First-principles data

pristine Co(0001), reaction Ru(EtCp)(NC4H4) → C11H12NRu* + H* (by C-H scission; Ru(EtCp)(NC4H4) = (ethylcyclopentadienyl)(pyrrolyl)ruthenium), 0.84 nm² cell, gas at 10 Pa / transition-state theory on optB88-vdW//r²SCAN+rVV10 (remark: r2SCAN+rVV10 missed its lab check on sticking probabilities; a higher saddle may lie on the way; crowded by its periodic images) / log10 of the reverse rate constant in s⁻¹ (250 °C): 8.8
(2×1)-O/Mo(110) with 1/2 ML of O at 3-fold sites, reaction Ru(tmm)(CO)3 → Ru(tmm)(CO)2* + CO* (Ru(tmm)(CO)3 = tricarbonyl(trimethylenemethane)ruthenium) at a full inhibitor layer of (dimethylamino)trimethylsilane (bound by SiMe3(NMe2) → SiC3H9* + C2H6N*; 1.1 per nm²), less one molecule per cell,, 1.82 nm² cell / r²SCAN+rVV10 / reacting Ru-C distance at the transition state: 1.96 Å / reacting C-Mo distance at the transition state: 2.65 Å
bare Ru(0001), reaction [C5H7O2]* + Ru(dmbd)(CO)3 → [C5H7O2]Ru(dmbd)(CO)2* + CO (Ru(dmbd)(CO)3 = tricarbonyl(2,3-dimethylbutadiene)ruthenium) at a full inhibitor layer of acetylacetone (enol) (bound by Hacac → C5H7O2* + ½ H2; 2.5 per nm²), less one molecule per cell,, 1.57 nm² cell, gas at 10 Pa / transition-state theory on optB88-vdW//r²SCAN+rVV10 (remark: not checked against measurements; from a constrained structure, not a true saddle; the products lie above the transition state; the top may be a constrained point on the way into the layer; with estimated vibrations) / log10 of the rate constant of the reaction from the adsorbed state in s⁻¹ (250 °C): 7.0
pristine W(110), reaction MoF6 → MoF6* (between the inhibitors) at a full inhibitor layer of ethanol (bound by EtOH → C2H5O* + ½ H2; 6.7 per nm²), 1.48 nm² cell / r²SCAN+rVV10 (remark: not checked against measurements; the adsorbed precursor is ionized, so this holds only at about one per cell; the top may be a constrained point on the way into the layer) / activation barrier (from the adsorbed state): 0.66 eV
TiN (100), bare, H2 adsorbed on a full inhibitor layer of HCOOH (bound by HCOOH → CHO2* + ½ H2; 5.6 per nm²), 1.78 nm² cell / RPBE//r²SCAN+rVV10 (remark: r2SCAN+rVV10 missed its lab check on layers' densities and losses) / molecular adsorption energy (negative if bound): 0.00 eV
clean c-TaN(100), distorted, reaction HfCp2Cl2 → C10H9Cl2Hf* + H* (by C-H scission, with the H going to the surface's N; HfCp2Cl2 = dichlorobis(cyclopentadienyl)hafnium), 1.54 nm² cell, gas at 10 Pa / transition-state theory on optB88-vdW//r²SCAN+rVV10 (remark: r2SCAN+rVV10 missed its lab check on sticking probabilities; a structure isn't fully relaxed; its electronic state is in doubt; the ideal slab's distortion is peculiar to this cell; the product can fall back, so it assumes a further step that takes 1 s; with estimated vibrations) / log10 of the net rate per site in s⁻¹, ignoring competing reactions (150 °C): -3.5 / log10 of the net rate per site in s⁻¹, ignoring competing reactions (250 °C): -2.8 / log10 of the net rate per site in s⁻¹, ignoring competing reactions (350 °C): -2.4 / log10 of the net rate per site in s⁻¹, ignoring competing reactions (450 °C): -2.0
dried amorphous SiO$_{2}$ surface exposing strained Si sites (free OH density 1.4 nm⁻²), reaction O-H* + Hf(NEtMe)4 → O-Hf(NEtMe)3* + HNEtMe (Hf(NEtMe)4 = tetrakis(ethylmethylamido)hafnium), 1.45 nm² cell, gas at 10 Pa / transition-state theory on HSE06-D3(BJ)//r²SCAN+rVV10 (remark: r2SCAN+rVV10 missed its lab check on sticking probabilities; no saddle was found; one patch of a glass that a learned potential made; the path is probably at a poor site; the slab has a lower form) / log10 of the net rate per site in s⁻¹, ignoring competing reactions (150 °C): -0.4 / log10 of the net rate per site in s⁻¹, ignoring competing reactions (250 °C): 2.8 / log10 of the net rate per site in s⁻¹, ignoring competing reactions (350 °C): 4.0 / log10 of the net rate per site in s⁻¹, ignoring competing reactions (450 °C): 4.0
Al$_{2}$O$_{3}$ (amorphous, 7.2 surface F per nm²), reaction HfCl4 → HfCl3* + Cl* at a full inhibitor layer of (dimethylamino)trimethylsilane (bound by SiMe3(NMe2) → SiMe3(NMe2)*; 0.9 per nm²), 1.11 nm² cell / r²SCAN+rVV10 (remark: not checked against measurements; one patch of a glass that a learned potential made; the slab has a lower form) / reaction energy (from the separated reactants to the adsorbed products): -1.41 eV
pristine Ir(111), reaction SiC5H14N* → SiC4H12N* + CH* + H* at a full inhibitor layer of (dimethylamino)trimethylsilane (bound by SiMe3(NMe2) → SiC5H14N* + ½ H2; 1.9 per nm²), 1.59 nm² cell / transition-state theory on r²SCAN+rVV10 (remark: this method missed its lab check on layers' densities and losses; other bonds change too; the products may lie far above their lowest places; with estimated vibrations) / log10 of the reverse rate constant in s⁻¹ (250 °C): -2.6
amorphous HfO$_{2}$ with 6.7 OH per 100 Å² of surface, full inhibitor layer of FC6H4NH2 (bound by FC6H4NH2 + OH* → C6H5NF* + H2O), 1.19 nm² cell, 3.3 molecules per nm² / ωB97M-V//r²SCAN+rVV10 (remark: r2SCAN+rVV10 missed its lab check on layers' densities and losses; one patch of a glass that a learned potential made) / mean reaction energy per molecule: 0.07 eV
wurtzite CoO(0001) with 5.7 bridging OH per nm² (a model of cobalt's native oxide), reaction O-H* + HfCp2Me2 → O-Hf(C5H5)2Me* + CH4 (HfCp2Me2 = bis(cyclopentadienyl)dimethylhafnium), 1.40 nm² cell / r²SCAN+rVV10 (remark: not checked against measurements) / reaction energy (from the separated reactants to the adsorbed products): -2.10 eV / reaction energy (from the separated reactants to the separated products): -1.74 eV / reaction energy (from the separated reactants to the separated products, with the surface annealed): -2.44 eV / desorption energy of the gaseous product: 0.37 eV
bare Cu(110), reaction MoO2Cl2 → MoO2Cl* + Cl* at a full inhibitor layer of aniline (bound by aniline → C6H6N* + ½ H2; 3.7 per nm²), 1.08 nm² cell, gas at 10 Pa / transition-state theory on rev-vdW-DF2//r²SCAN+rVV10 (remark: not checked against measurements; an inhibitor lifts off the surface, over an unknown barrier; from a constrained structure, not a true saddle; includes a rearrangement of the surface; the inhibitors move aside, over an unknown barrier; the top may be a constrained point on the way into the layer; with estimated vibrations) / log10 of the rate constant of the reaction from the adsorbed state in s⁻¹ (400 °C): 0.1